GaAl2As3 (space group P3m1) by DFT (PBEsol) → calculated maximum bandgap in the neighbourhood of the Fermi energy 0.915 eV, calculated energy separation between the highest filled and lowest empty states 0.915 eV
Na3As-type Li3P, (11-20) facet, film 6.3 angstroms in thickness by PBE+D3 → calculated electronic band gap 0.9 eV
Sn3ZnO4 (space group Amm2) by PBE+D3(BJ) → V/N 17 Å3/atom
ScAlN2 (space group Pna21), Va_Al (q = 0), vs. pure elements, 32 atoms/cell by r2SCAN meta-GGA → ΔEf 9.5 eV
Th2S3-type Ti2O3 (space group Pnma), (001) facet, film 12.3 angstroms in thickness by DFT (PBE) → work function φ 3.5 eV; vs lab value: Ti2O3 (R-3c): work function = 3.9 eV (single crystal, (10-12) face, UHV cleaved)
LiGaS2 (space group R3m), (11-20) facet, film 7.2 angstroms in thickness by HSE06@PBE → VBM depth below vacuum 7.1 eV
beta-CuI (space group P63mc), I_i (q = 0), supercell size: 36 atoms by DFT (PBEsol) → largest host-atom relaxation distance 2.639 Å
Ba2SrCaTi4O12 (space group Imm2) by MACE-MPA-0 (machine-learned potential) → formation energy from the elements -3.2 eV atom⁻¹
InGa3SbP3 (space group R3m) by DFT-LDA → empirically predicted hardness HV 6.152 GPa, polycrystalline longitudinal sound velocity 5.106 km s⁻¹, transverse sound velocity vt of the polycrystalline aggregate 2.881 km s⁻¹, ΘD (elastic) 336.6 K
LiAgF2 (space group P4/mmm) by DFT (PBEsol) → mixing enthalpy with respect to Pm-3m AgF and Pm-3m LiF 133.3 meV/atom
Pb4SSe2Te, two-dimensional (2D) nanosheet by r2SCAN meta-GGA (remark: doubtful: it includes the strain energy of another functional's geometry) → formation energy from the elements -0.5 eV atom⁻¹
Ag, (111) film, about 10 Å thick, with Al for the outermost Ag by DFT (PBEsol) → electronic density of states near the Fermi level (within about 0.2 eV) 0.400 states/eV per atom